Computed values

rhombohedral CoBaF6(11-20) surface in #166, 3.6 Å thin film by r2SCAN meta-GGA => net magnetization 0.62 Bohr magnetons per atom
monoclinic BiCeLi3As in #12 by r2SCAN meta-GGA => net magnetization 0.17 Bohr magnetons per atom